* a-La0.5Lu0.5OxNy (N/(N+O) = 0.13): r2SCAN+rVV10 (remark: a learned potential made the glass) density 7.59 g/cm³
* B24Fe76 metallic glass: DFT-r2SCAN (remark: a learned potential made the glass) density 7.27 g/cm³
* a-Al0.43Y0.38Hf0.19O1.595: r2SCAN+rVV10 (remark: a learned potential made the glass) density 5.32 g/cm³
* B9Fe76Si13Zr2 metallic glass: DFT-r2SCAN (remark: a learned potential made the glass) density 7.05 g/cm³
* a-As12Ge8S80: r2SCAN+rVV10 (remark: a learned potential made the glass) density 2.50 g/cm³
* a-Zn0.51Al0.28In0.21O1.245: r2SCAN+rVV10 (remark: a learned potential made the glass) density 5.213 g/cm³, Young's modulus 105.204 GPa, mean coordination of the cations 4.546, mean bond length 1.977 Å, formation energy -2.107 eV/atom
* a-As38Ge31Se31: r2SCAN+rVV10 (remark: a learned potential made the glass) density 4.728 g/cm³, Young's modulus 31.792 GPa, mean coordination 3.007, mean bond length 2.453 Å, formation energy -0.027 eV/atom
* a-Ge22S48Si24Te6: r2SCAN+rVV10 (remark: a learned potential made the glass) density 2.81 g/cm³
* a-As24Se53Te23: r2SCAN+rVV10 (remark: a learned potential made the glass) density 4.823 g/cm³, Young's modulus 15.439 GPa, mean coordination 2.313, mean bond length 2.511 Å, formation energy 0.026 eV/atom
* a-Ge20Sb7Se57Si16: r2SCAN+rVV10 (remark: a learned potential made the glass) density 4.20 g/cm³
* a-Sn0.69Al0.19In0.12O1.845: r2SCAN+rVV10 (remark: a learned potential made the glass) density 6.129 g/cm³, Young's modulus 136.124 GPa, mean coordination of the cations 5.659, mean bond length 2.042 Å, formation energy -1.981 eV/atom
* a-Si0.72Sc0.28O1.86: a learned potential density 2.523 g/cm³, number density 69.447 atoms/nm³, mean coordination of the cations 4.379
* amorphous Ti39Ta37Zr24 oxide: r2SCAN+rVV10 (remark: a learned potential made the glass) density 5.93 g/cm³
* a-Ta0.8Ge0.2O2.4: r2SCAN+rVV10 (remark: a learned potential made the glass) density 6.898 g/cm³, Young's modulus 88.866 GPa, mean coordination of the cations 5.367, mean bond length 1.925 Å, formation energy -2.788 eV/atom
* a-Ge22S65Se13: r2SCAN+rVV10 (remark: a learned potential made the glass) density 2.73 g/cm³
* a-Al0.9Si0.1O1.55: r2SCAN+rVV10 (remark: a learned potential made the glass) density 3.129 g/cm³, Young's modulus 161.240 GPa, mean coordination of the cations 4.533, mean bond length 1.796 Å, formation energy -3.189 eV/atom
* amorphous Si27Sb8As7Se58: r2SCAN+rVV10 (remark: a learned potential made the glass) density 3.729 g/cm³, Young's modulus 16.853 GPa, mean coordination 2.687, mean bond length 2.366 Å, formation energy -0.308 eV/atom
* amorphous Sn42In33Zn25 oxide: r2SCAN+rVV10 (remark: a learned potential made the glass) density 6.482 g/cm³, Young's modulus 112.341 GPa, mean coordination of the cations 5.415, mean bond length 2.083 Å, formation energy -1.735 eV/atom
* a-As0.25Se0.75: a learned potential density 4.202 g/cm³, number density 32.458 atoms/nm³, mean coordination 2.252
* a-Hf0.62Y0.38OxNy (N/(N+O) = 0.41): r2SCAN+rVV10 (remark: a learned potential made the glass) density 7.90 g/cm³
* B32Co17Fe51 metallic glass: DFT-r2SCAN (remark: a learned potential made the glass) density 7.32 g/cm³
* Co36Fe53Nb11 metallic glass: DFT-r2SCAN (remark: a learned potential made the glass) density 8.234 g/cm³, mean coordination 12.73, mean bond length 2.607 Å, formation energy 0.080 eV/atom
* a-Sn0.7In0.24Ga0.06O1.85: r2SCAN+rVV10 (remark: a learned potential made the glass) density 6.586 g/cm³, Young's modulus 123.407 GPa, mean coordination of the cations 5.754, mean bond length 2.078 Å, formation energy -1.770 eV/atom
* B10C9Fe66W15 metallic glass: DFT-r2SCAN (remark: a learned potential made the glass) density 9.828 g/cm³, mean coordination 11.98, mean bond length 2.526 Å, formation energy 0.201 eV/atom
* a-Si0.79La0.21OxNy (N/(N+O) = 0.21): r2SCAN+rVV10 (remark: a learned potential made the glass) density 3.582 g/cm³, Young's modulus 97.494 GPa, mean coordination of the cations 4.638, mean bond length 1.933 Å, formation energy -2.703 eV/atom
* a-In0.47Ga0.3Sn0.23O1.615: r2SCAN+rVV10 (remark: a learned potential made the glass) density 6.42 g/cm³
* amorphous Si79Al21 oxynitride with 13% N: r2SCAN+rVV10 (remark: a learned potential made the glass) density 2.485 g/cm³, Young's modulus 96.033 GPa, mean coordination of the cations 4.028, mean bond length 1.668 Å, formation energy -2.710 eV/atom
* a-Hf0.47Si0.24La0.17Y0.12OxNy (N/(N+O) = 0.12): r2SCAN+rVV10 (remark: a learned potential made the glass) density 6.830 g/cm³, Young's modulus 110.336 GPa, mean coordination of the cations 5.782, mean bond length 2.148 Å, formation energy -3.320 eV/atom
* Co75P5Zr20 metallic glass: DFT-r2SCAN (remark: a learned potential made the glass; some cells are partly ordered) density 8.11 g/cm³
* a-Si0.76La0.24OxNy (N/(N+O) = 0.66): r2SCAN+rVV10 (remark: a learned potential made the glass) density 3.995 g/cm³, Young's modulus 140.560 GPa, mean coordination of the cations 4.695, mean bond length 2.026 Å, formation energy -1.891 eV/atom
* a-Hf0.31Al0.29Ti0.26Ta0.14O1.925: r2SCAN+rVV10 (remark: a learned potential made the glass) density 6.377 g/cm³, Young's modulus 144.681 GPa, mean coordination of the cations 5.644, mean bond length 1.974 Å, formation energy -3.367 eV/atom
* Ni0.4W0.3B0.2P0.1 metallic glass: DFT-r2SCAN (remark: a learned potential made the glass) density 12.1 g/cm³